Calculated properties

[HSE06 ΔSCF] amorphous Al2O3 with an amorphous ZrO2 overlayer, O atom (bonded to 3 Zr at 1.99 to 2.12 Å; 2.6 Å from the defect's centre; 1.5 Å into the amorphous ZrO2 from the interface) at an O vacancy (charge +2; 1.9 Å into the amorphous ZrO2 from the interface) in a stack (remark: atoms' shifts narrowly missed their lab check; one small model of the interface; includes a wider rearrangement of the stack; atoms move off their sites; the defect has rebonded away from its first site): O 1s binding energy shift relative to the average inside the defect-free amorphous ZrO2 = 0.68 eV
[r²SCAN on HSE06 geometries] wurtzite AlN (P63mc), Li on Al's site, charge 0, spin 1, about Cs symmetry, nucleus: Li with 4 N at 1.90 to 2.29 Å, part of the defect, 2.2 Å from the atom with the most spin: a_iso(⁷Li) = -10.1 MHz, ⁷Li dipolar hyperfine coupling T (A∥ = a_iso + 2T) = -1.23 MHz, nuclear quadrupole coupling constant of lithium-7 = 0.40 MHz, integrated spin magnetization in the atom's Voronoi volume = 0.055 electrons
[one-shot HSE06 on r²SCAN+rVV10 orbitals and geometries] T-phase (P42/nmc) Hf0.5Zr0.5O2 (101) film with 6 layers of metal ions and vacuum on both sides, indexed with a 3.6 × 3.6 × 5.2 Å unit cell, Hf and Zr alternating plane by plane, unpassivated faces, 2 Ga at Hf sites plus 1 vacant O site per 45 Å² cell, dopants in the outermost cation layer (remark: the same calculation in r2SCAN+rVV10 missed its lab check; the doped film is only metastable; the doped film is only metastable with the dopants in the middle): Ga segregation energy from the middle of the slab, negative values favourable = -0.701 eV per Ga
[PBEsol] bare m-HfO2(-111), band of the Si-O stretch of O bonded to two Hf and Si (one mode per cell) at the reacting site after the step SiCl4 → SiCl3* + Cl*, simulation cell of 1.3 nm² (remark: such values missed their lab check in r2SCAN+rVV10; the product may have lower forms): harmonic normal-mode frequency = 943 cm⁻¹
[r²SCAN+rVV10] pristine (111) facet of bixbyite-phase In2O3, etch step *OH + *OH → *O + H2O(g) (H2O forming from OH and a neighbouring OH; once the site has reacted with 2 HCl), in-plane cell area of 1.78 nm² (remark: the initial surface may have a lower form): calculated thin-slab bandgap (before the etch step, surface states included) = 1.41 eV
[HISS] P incorporated in place of trivalent Si (bonded to three Si) near the interface of the Al2O3/Si(001) stack, bottom interface Si(001)/Al2O3, no. 2, 0.6 Å on the Si side (remark: one site in one model; not checked against measurements): passivation reaction energy (negative if exothermic) exchanging atoms with black P and Si (Fermi level at mid-gap of Si) = -1.51 eV
[LAK on r²SCAN geometries] ZnSe (F-43m) with N on 6.25% of the Se sites (1.4×10²¹ cm⁻³), periodic array of neutral dopants, at the undoped r2SCAN lattice, no spin-orbit coupling (remark: not checked against measurements): doped-to-undoped band velocity ratio at the Fermi surface, corrected for supercell band folding = 0.93, spectral weight of the band crossing EF after unfolding = 92 %, contribution of nitrogen orbitals to the band on the Fermi surface (FS) = 6.0 %, projection of the pristine host band onto the atom the dopant replaces, at the Fermi surface = 4.8 %
[r²SCAN+rVV10] α-cristobalite SiO2(101) with a single-silanol density of 4.9 nm⁻², gain peak (mostly the O-H stretch of weakly hydrogen-bonded OH bonded to Mg and Si) in the infrared difference spectrum (after less before, reacting groups only, field normal to the surface, 20 cm-1 line width) of the step Mg-O-H* + HfCl4 → Mg-O-HfCl3* + HCl (earlier: MgCp2 binds at O-H and loses Cp as CpH, then H2O replaces the grafted group's Cp with OH, releasing CpH), simulation cell of 1.6 nm² (remark: such values missed their lab check in r2SCAN+rVV10; other bonds also changed, which the equation doesn't show; the product may have lower forms): harmonic normal-mode frequency = 3589 cm⁻¹
[optB86b-vdW on r²SCAN geometries] RuTi (Pm-3m), beryllium on the ruthenium site (Be(Ru)) (remark: not checked against measurements): solution energy of Be relative to bulk Be and bulk Ru = 1.48 eV
[r²SCAN+rVV10] clean GaAs(110) surface with an adsorbed Bi_5 cluster, putative global minimum, unreacted with the surface (remark: this method missed its lab check): binding energy per atom relative to isolated adatoms (positive = bound) = 0.72 eV, binding energy of one atom to the rest of the adsorbed cluster, relative to an isolated adatom (positive if bound) = 0.41 eV, binding energy per atom relative to free atoms (positive = bound) = 2.50 eV, ΔE of fission into supported clusters of size 3 and 2 = 1.43 eV
[RPBE//rev-vdW-DF2] the reaction Al(N(CH3)2)(EtCp)* → Al(N(CH3)2)* + (EtCp)* on Al-terminated Ni2Al3(10-11) (remark: this method puts whole depositions too far uphill): ΔE_rxn (species adsorbed separately) = -0.26 eV
[r²SCAN+rVV10] non-crystalline Si4O5N2, reaction Si-N + H2 → Si-H + H-N of one molecule with one Si-N bond, N bound to 3 Si is displaced from Si with 2 O and 2 N ligands, at a single representative 1.73 Å bond forming Si–N–Si angles of 131° and 131° (remark: barely checked against measurements; a learned potential made the glass; probably about 0.2 eV too low, to judge by coupled cluster on molecules; the attacked bond doesn't fully break; a higher saddle may lie on the way): barrier height ΔE‡ relative to the infinitely separated molecule and glass = 2.57 eV, reaction barrier measured from the molecule's most stable state beside the bond = 2.70 eV
[r²SCAN] an extra W atom in amorphous Ta3N5, charge +3, mean over cells' lowest sites (remark: this method missed its lab check; a learned potential made the glass; charge or spin leaves the guest in some cells; an electronic state is unsure): d_min(W–X), X = any neighbouring atom = 1.88 Å
[RPBE//rev-vdW-DF2] conversion of the ring species cyclo[CCH(O)CH2CH2CCHCH2CH2]* to cyclo[CCH(O)CH2CH2CCHCHCH2]* with release of H* onto Rh(100) (remark: the path may rise further; only an estimate, as no saddle converged): forward barrier Ea,fwd, referenced to the adsorbed reactant = 0.30 eV
[ωB97M-V/SMD//B3LYP-D4] Si–N bond cleavage by F⁻ in the silicon nitride cluster model Si(NH2)2(OH)-NHSiH3 in aqueous solution, A-type (associative) path, +1 explicit H2O, 1 M etchant (remark: this method missed its lab check; in ωB97M-V/SMD it lies below a neighboring minimum, so is no barrier from that side; with so few waters the separated reactants lie too high, so the etchant seems too reactive): Gibbs free energy change from the isolated reactants to the third transition state (coupled Si-N cleavage and H transfer) at 25 °C = 43.8 kJ/mol
[r²SCAN ΔSCF on r²SCAN+rVV10 geometries] clean (10-10) surface of β-Si3N4, N atom (bonded to 2 C and Hf, and to Si of the surface; one of 2 alike) of intact adsorbed Hf(NMe2)4, surface concentration Γ = 0.76 nm⁻² (remark: not checked against measurements; at best metastable, as a reacted form is lower; a bond of the surface opens): N 1s core-electron binding energy shift (ΔCEBE) relative to N coordinated by 2 C and one Hf in the free TDMAH molecule = 3.07 eV, initial-state contribution to ΔCEBE(N 1s) w.r.t. N bonded to 2 C and Hf in an isolated Hf(NMe2)4 molecule = 4.00 eV, core-hole screening contribution to the N 1s core-level shift with respect to N bound to 2 C and Hf in gas-phase TDMAH = -0.93 eV
[HSE06] hexagonal La2O3 (P-3m1), F on O's site next to Hf on La's site, charge -1, spin 1/2, on the O site with 6 La at a mean 2.73 Å, about C1 symmetry, nucleus: La with 7 O at 2.32 to 2.79 Å, 6.68 Å from the atom with the most spin (remark: the cell is far too small for this state): integrated spin magnetization in the atom's Voronoi volume = 0.004 electrons, d contribution to the site's PAW-sphere spin magnetisation = 0.002 electrons, Nf↑ − Nf↓ in the atom's PAW sphere = 0.002 electrons
[r²SCAN] 4H-SiC (P63mc), Be on C's site, 4H polytype, charge -2, on the C site with 4 Si at 1.89 Å (remark: such values missed their lab check; metastable, as the same atoms form a lower defect): ΔEB(C 1s) relative to the perfect crystal (initial state, mean of 9 atoms 3.1 Å from the defect centre) = -0.91 eV, initial-state ΔBE(C 1s) vs. defect-free crystal (single atom at r = 3.2 Å from defect center) = -0.89 eV
[r²SCAN on HSE06 geometries] germanium (Ge), nitrogen-vacancy complex (N(Ge)–V(Ge)), at the measured lattice, charge 0, spin 1/2, about Cs symmetry, nucleus: N with 3 Ge at 1.94 to 1.95 Å, part of the defect, 4.35 Å from the atom with the most spin (remark: probably depends on the cell's size; sensitive to the k-mesh): ¹⁴N nuclear quadrupole coupling constant = -4.31 MHz, integrated spin magnetization in the atom's Voronoi volume = 0.004 electrons
[r²SCAN] ZnSe (F-43m) at a substitutional Na doping level of 3.4×10²⁰ cm⁻³ (Zn-site dopant fraction x = 1.56%), periodically doped with neutral impurities, r2SCAN cell parameters from before doping (remark: not checked against measurements): average linear lattice strain if the cell were allowed to relax = 0.143 %, doping-induced linear strain coefficient β (ε = βN) = 4.16 Å^3, calculated Eg(strained) − Eg(unstrained) for the dopant-induced lattice strain alone = -0.018 eV
[PBE0-D3(BJ) on a saddle from the learned potential OrbMol-v2] gas-phase abstraction reaction of F atoms with SiH2I2 to give SiHI2 and HF (remark: not checked against measurements; DFT didn't confirm this saddle): electronic energy of the doublet transition state relative to the separated reactants = -1.2 kJ/mol
[PBEsol] otherwise unpassivated Si(001)-2×1 surface, band of the Si-H stretch of SiH bonded to two Si and Sn (one mode per cell) at the reacting site before the step H* + H* → H2(g) (at the two atoms of one dimer (Si-H and Sn-H)), simulation cell of 2.4 nm² (remark: not checked against measurements): infrared band strength per cell for out-of-plane polarisation = 8.4 km/mol
[r²SCAN+rVV10] clean NiAl(110) surface with an adsorbed Pd_3 cluster, putative global minimum, unreacted with the surface (remark: this method missed its lab check): binding energy per atom relative to isolated adatoms (positive = bound) = 0.09 eV, binding energy of one atom to the rest of the adsorbed cluster, relative to an isolated adatom (positive if bound) = 0.17 eV, binding energy per atom relative to free atoms (positive = bound) = 4.31 eV
[r²SCAN+rVV10] phosphosilicate glass with one P to eight Si (modelled as Si32P4O74), reaction P=O + HCl → P(Cl)-OH of one molecule with one P=O bond, at one 1.45 Å bond picked for a low transition state, with the attacked P bonded to 4 O, and the double bond's O to 1 P, in the product (remark: the glass is a bond-switching model): interatomic separation of the attacked P and the double bond's O = 1.62 Å, interatomic distance from the attacked P center to the Cl of the reacting molecule = 2.21 Å, d(Cl_molecule–H_transferred) = 2.53 Å, interatomic distance of the transferred H from the double-bond O = 1.00 Å